PBEsol predicts that the Ru2PtNiAl4 (11-20) surface (R-3m) (8.4 Å thick layer) has a workfunction of 4.95 eV.

LDA gives RbSiH3 (P21/m) a hole eff. mass (directional harmonic avg.) of 0.979 mₑ.

HISS gives a nanosheet of Sn3Pt2S10 (C2/m) (1L) a calculated smallest direct gap of 2.939 eV and a hole eff. mass (directional harmonic avg.) of 0.586 mₑ.

WC predicts that a (100)-oriented slab of Y8Ag2Ga (slab thickness of about 8 Å, indexed in the ordered cell, Ag atoms nearest the surface replaced with Cu) has a DOS near EF (about ±0.2 eV) of 1.090 states/eV per atom.

r2SCAN predicts that a neutral lithium monovacancy (site 2 of 3) in Li5IrO4 (C2/m) (supercell of 30 atoms) has a DOS near EF (about ±0.4 eV) of 0.159 states/eV per atom, a DOS spin polarization near EF of -94.75 %, a net spin magnetic moment per cell of 7 μB and a maximum spin magnetic moment on a single atom of 1.538 μB.

rev-vdW-DF2 gives Ti2F3I3 (Amm2) a volume per atom of 27.0 Å³ per atom.

r2SCAN gives the (110) surface of VNi5 (C2/m) (12.5 Å film) an average nearest-neighbor distance of 2.412 angstrom, a slab thickness between the outermost nuclei of 11.32 angstrom and a minimum atomic pair distance r_min of 2.368 angstrom.

DD-RSH-CAM predicts that a neutral oxygen monovacancy (site 4 of 5) in LiMnPO5 (P-1) (supercell of 32 atoms) has a calculated largest spacing between adjacent energy levels near the Fermi level of 3.866 eV, a calculated HOMO-LUMO gap of 3.866 eV, a net spin magnetic moment per cell of 0.000 μB and a maximum spin magnetic moment on a single atom of 3.470 μB.

HISS gives a neutral K vacancy in KLaFe2O6 (P4/mmm) (40-atom cell) a net spin magnetic moment per cell of 31 μB and a maximum spin magnetic moment on a single atom of 3.684 μB.

PBEsol gives a substitutional titanium impurity at the chromium site (site 2 of 5) in Nb3Cr5N4 (P4mm) (1 out of 20) (remark: doubtful) a ΔE_sub of -0.36 eV.

r2SCAN gives Fe substituting for Mn in YbMnSb2 (P4/nmm) (1 in 8) a cell parameter a of 4.306 angstrom, a lattice constant c of 10.60 angstrom, a mean distance between the dopant and its 12 nearest neighbours of 3.110 angstrom and a change in cell volume per atom of -0.761 %.

HSE06 predicts that Ba2OsH6 (Fm-3m) has a volume per atom of 14.4 Å³ per atom.

vdW-DF-cx predicts that orthorhombic TlBr has a calculated largest spacing between adjacent energy levels near the Fermi level of 1.942 eV and a calculated HOMO-LUMO gap of 1.942 eV. Measurements on TlBr (Pm-3m) find a band gap of 2.8 eV.

r²SCAN+rVV10 gives a substitutional tin impurity at the silicon site (site 2 of 4) in Ge3Si2 (Imm2) (1 out of 20) (remark: doubtful: it includes the strain energy of another functional's geometry) a ΔE_sub of 0.30 eV.

r2SCAN predicts that CoCu (P3m1) has a DOS near EF (about ±0.4 eV) of 0.562 states/eV per atom, a DOS spin polarization near EF of -51.44 % and a maximum spin magnetic moment on a single atom of 1.933 μB.

HSE12s gives the (010) surface of In3GaNAs3 (Cm) (10.1 Å film) a calculated smallest direct gap of 0.973 eV.